Computed values

According to HSEsol, the (11-20) surface of VPdS2 (P-6m2) (9.2 Å film) has a density of states N(E) averaged over approximately EF ± 0.2 eV of 0.401 states/eV per atom. According to r2SCAN, the (110) face of Ti8C3N2 (C2/m) (5.1 Å film) has a density of states N(E) averaged over approximately EF ± 0.2 eV of 1.003 states/eV per atom. According to HSE06, the (001) surface of CaLaSe2 (I41/amd) (17.8 Å film) (remark: doubtful: the k-mesh, or the interpolation on it, may be too coarse) has a density of states N(E) averaged over approximately EF ± 0.2 eV of 0.264 states/eV per atom. According to HSE06, the (110) face of Pd3Pt5 (P4/mmm) (5.9 Å film) (remark: doubtful) has a density of states N(E) averaged over approximately EF ± 0.2 eV of 1.030 states/eV per atom. According to r²SCAN+rVV10, the (10-10) face of Ni3Pt (R-3m) (6.8 Å film) has a density of states N(E) averaged over approximately EF ± 0.2 eV of 0.853 states/eV per atom, a spin polarization near EF of -60.06 % and a largest local magnetic moment (spin contribution) of 1.067 μB. According to r2SCAN, the (100) surface of Ti7Rh (Immm) (7.7 Å film) has a density of states N(E) averaged over approximately EF ± 0.2 eV of 1.286 states/eV per atom. At the LDA level, the (110) surface of MgZrPtAg (F-43m) (4.6 Å film) shows a density of states N(E) averaged over approximately EF ± 0.2 eV of 0.871 states/eV per atom. At the vdW-DF3-opt2 level, ZrPt5Zn4 (P4/mmm) shows a density of states N(E) averaged over approximately EF ± 0.2 eV of 0.354 states/eV per atom.